* hexagonal Mg3Rh2NiIn3 (space group No. 189), neutral indium-on-magnesium antisite (InMg), 27 atoms per supercell: GGA-PBEsol density of states N(E) averaged over approximately EF ± 0.4 eV 0.459 states/eV per atom
* monoclinic LiCdInSe3 (space group No. 8), selenium-site chlorine (ClSe) (next to 1 Cd, 2 In and 1 Li), substituted fraction x = 1/18: HSE06 hybrid DFT calculated width of the largest electronic gap close to EF 1.837 eV, calculated HOMO-LUMO gap 0.000 eV
* triclinic LuWO4Cl (space group No. 2), neutral vacancy on the oxygen sublattice (VO) (site 1 of 4), 28-site supercell, all Δμ = 0 relative to the elemental phases: HSE06 hybrid DFT (remark: doubtful: it includes the strain energy of another functional's geometry) energy of formation 5.33 eV
* monoclinic Mg2CdHgSe4(010) surface (space group No. 8), 10.7-Å-thick slab: GGA-PBEsol CBM depth below vacuum 4.29 eV